Simulation summary

| formula | symmetry | theory | remark | result |
|---|---|---|---|---|
| WMoS₄ | Pm, monoclinic | r²SCAN+rVV10 | doubtful: it includes the strain energy of another functional's geometry | formation energy -0.83 eV per atom |
| hafnium silicate | I4̄m2, tetragonal | SevenNet-l3i5 (machine-learned potential) | - | lowest optical phonon at the zone centre (negative if imaginary) 101.6 cm⁻¹ |